{"compound": "HfGa7", "space_group": "Fm-3m", "method": "r²SCAN", "small-sphere absorption in water over the 400–700 nm range [μm²/μm³]": 7.4, "small-sphere absorption in water over the 700–1350 nm range [μm²/μm³]": 1.3}
{"compound": "CaPdAu4", "space_group": "F-43m", "method": "HSE", "theoretical energy band gap [eV]": 0.00}